rev-vdW-DF2 predicts that a neutral Ca vacancy (V_Ca) in SrCaAuSi3 (#69) (24-atom cell, chemical potentials of the pure elements) (remark: doubtful: it includes the strain energy of another functional's geometry) has a defect formation energy of 3.39 eV.
HISS gives TlSbO3 (#148) a calculated largest gap near E_F of 3.950 eV and a calculated energy of the lowest unoccupied state relative to the highest occupied state of 3.950 eV.
GGA-PBEsol predicts that Cu substituting for Zn in Hg3Zn2Te5 (Cm) (1 in 6) has a ΔE_sub of 0.86 eV.
vdW-DF predicts that the RuRh2Co (11-20) surface (#166) (7.9 Å slab) (remark: doubtful: it includes the strain energy of another functional's geometry) has a surface energy σ of 2.28 J/m².
GGA-PBEsol predicts that a neutral Pd-on-Pt antisite (Pd_Pt) in ScPtPd6 (#123) (32-atom host supercell) has an electronic density of states near the Fermi level (within about 0.4 eV) of 1.155 states/eV per atom.
GGA-PBEsol gives Zr substituting for W in W (Im-3m) (1 in 32) an electronic density of states near the Fermi level (within about 0.4 eV) of 0.464 states/eV per atom.
LDA gives the (001) surface of CoSn4 (I41/acd) (11.5 Å film) a calculated band gap of 0.00 eV.
r2SCAN+rVV10 predicts that the Nb2RhCo (110) surface (#123) (4.0 Å slab) has a surface energy σ of 2.76 J/m².
r²SCAN predicts that a neutral interstitial O atom (O_i) in Ru4Rh5 (#139) (27-atom host supercell) has an electronic density of states near the Fermi level (within about 0.4 eV) of 0.896 states/eV per atom.
r2SCAN+rVV10 predicts that NaMoF6 (#225) has an electronic density of states near the Fermi level (within about 0.2 eV) of 0.978 states/eV per atom, a spin polarisation near the Fermi level of 100 % and a largest atomic spin magnetic moment of 0.645 μB.
OFR2 predicts that a Co dopant on a Ni site (Co_Ni) in Ni2Si3 (#194) (site fraction 1/12) (remark: doubtful: it includes the strain energy of another functional's geometry) has a ΔE_sub of -0.05 eV.
LDA gives a neutral C interstitial (C_i) in Ti2GaC (#166) (64-atom cell, chemical potentials of the pure elements) (remark: doubtful: it includes the strain energy of another functional's geometry) a defect formation energy of 1.31 eV.